Formula, Symmetry, Functional, Remark, Electron effective mass [m_e]
VRbF₆, "R3̄m, #166", r²SCAN, doubtful, 6.98